Computed values

PET-OMat-S (machine-learned potential) run on TaMo2CrN2 in P4mm, neutral N vacancy (next to 4 Cr, 1 Mo and 1 Ta), 24-atom cell, from the pure elements finished: formation energy E_f = 1.85 eV
EAM (force field) run on NiCu in I4₁/amd, (001) face, 8.7 Å thin film finished: γ_surf = 2.70 J/m^2
DD-RSH-CAM run on RbMgAuTe₂ in C2/m, neutral Mg vacancy, supercell size: 30 atoms finished: calculated gap between the highest occupied and lowest unoccupied levels = 2.027 eV
HSE run on K₂SrZn₂Se₃S in Cm finished: mean nearest-neighbor distance dNN(S) = 2.422 Å, mean nearest-neighbor distance dNN(Se) = 2.453 Å
SevenNet-l3i5 (machine-learned potential) run on Sc₃HfAl₈ in R3m, substitutional Mg on the Sc site (next to 12 Al, 1 Hf and 3 Sc), substitution level 1/12 finished: substitution energy E_sub = 1.20 eV
HSE12 run on LiAg₃Ru₂O₆ in C2/m, (010) face, 4.4 Å thin film finished: maximum site-projected spin moment = 0.442 Bohr magnetons
HSEsol run on TaTi₂O₆ in P4₂/mnm, (001) face, 8.9 Å thin film finished: calculated band-gap energy = 1.48 eV
r2SCAN+rVV10 run on KPb₂C₂O₆F in P6₃/mmc finished: effective mass of electrons = 0.56 m_0
r²SCAN run on TaSn in P2₁3, (001) face, 13.5 Å thin film finished: density of states within about 0.2 eV of the Fermi energy = 0.444 states/eV per atom
HSE run on KMnSbI₆ in P312, (112̄0) face, 15.1 Å thin film finished: magnetic moment = 0.56 Bohr magnetons per atom
PBEsol+D3 run on LiCaGaN₂ in P2₁/c, (010) face, 13.8 Å thin film finished: EA = 1.82 eV
TASK run on Y₆RhTe₂ in P31m finished: density of states within about 0.4 eV of the Fermi energy = 0.809 states/eV per atom
r²SCAN run on anti-Ruddlesden–Popper Ca₄Bi₂O, substitutional Ge on the Bi site, substitution level 1/10 (remark: doubtful) finished: substitution energy E_sub = 1.56 eV
r2SCAN+rVV10 run on Y₃NiSn₅ in P6̄2m, (101̄0) face, 13.3 Å thin film finished: γ_surf = 0.70 J/m^2
GGA-PBEsol run on Nb₃B₄ in Immm, (010) face, 8.2 Å thin film finished: γ_surf = 4.03 J/m^2
GGA-PBEsol run on DyCu₄In in F4̄3m, substitutional Ag on the In site, substitution level 1/4 (remark: doubtful: the run may have ended in a false, metastable or unconverged electronic or spin state) finished: a-axis lattice constant = 7.108 Å, mean dopant-site bond length (CN = 16) = 2.957 Å, relative change in volume per atom = -0.869 %
r²SCAN run on Cd₄Hg₂Se₅Te in Cm, neutral Hg vacancy (next to 3 Se and 1 Te), supercell size: 36 atoms finished: average nearest-neighbor outward relaxation at the defect site = -0.236 Å, maximum displacement of a host atom from its unrelaxed position = 0.423 Å
EAM (force field) run on Co₄Cu in P6̄m2 finished: elastic tensor component C44 = 58.62 GPa, Hill-averaged Poisson ratio = 0.330
r2SCAN-L run on Sc4Ag2CuAl in R-3m finished: density of states within about 0.4 eV of the Fermi energy = 0.854 states/eV per atom
r2SCAN+SOC run on Sc₅SnTe₅ in C2/m, (100) face, 6.1 Å thin film finished: E_vac − EF = 4.01 eV
HSE run on ordered CuGa₀.₅Al₀.₅SSe in C2, substitutional Pd on the Cu site (site 2 of 2), substitution level 1/10 (remark: doubtful) finished: calculated widest gap in the density of states around EF = 1.294 eV
HSE run on Pd₅Au₂Cu in Pbam, substitutional Li on the Pd site (site 3 of 3), substitution level 1/20 finished: density of states within about 0.4 eV of the Fermi energy = 0.527 states/eV per atom
WC run on AuSn4Sb in C2/c, (001) surface, 8.8 Å film finished: density of states within about 0.2 eV of the Fermi energy = 0.505 states/eV per atom
r²SCAN run on Ag₄CuIn in P4/mmm, neutral Cu vacancy, pure-element reservoirs, 24-atom supercell finished: formation energy E_f = 0.34 eV
GGA-PBEsol run on Sr₂AgCuO₄ in P4/mmm finished: Hill-averaged shear modulus GH = 60.86 GPa, modulus of elasticity (Hill average) = 154.7 GPa, elastic tensor component C11 = 279.1 GPa, elastic tensor component C12 = 110.1 GPa, elastic tensor component C13 = 38.73 GPa, elastic tensor component C33 = 153.0 GPa
GGA-PBEsol run on TiMoAl₄ in Imma, (001) face, 12.1 Å thin film finished: γ_surf = 1.76 J/m^2
r²SCAN run on V3Ru2Fe2 in R-3m, (0001) surface, 5.9 Å film (remark: doubtful) finished: magnetic moment = 0.33 Bohr magnetons per atom
BEEF-vdW run on LaAu2In in P63/mmc, (11-20) surface, 12.0 Å film finished: E_vac − EF = 3.89 eV
MACE-MPA-0 (machine-learned potential) run on LaPdCuSn₂ in P4/nmm finished: E_f = -0.66 eV per atom
r2SCAN+rVV10 run on IrRh₂CoAl₄ in R3̄m, (112̄0) face, 6.2 Å thin film (remark: doubtful: it includes the strain energy of another functional's geometry) finished: γ_surf = 2.31 J/m^2
rev-vdW-DF2 run on ordered CaAuP₀.₅Sb₀.₅ in P3m1, substitutional Bi on the Sb site, substitution level 1/9 (remark: doubtful: it includes the strain energy of another functional's geometry) finished: substitution energy E_sub = 0.66 eV
GGA-PBEsol run on AgInS₂ in Pmn2₁ finished: density of states within about 0.2 eV of the Fermi energy = 0.063 states/eV per atom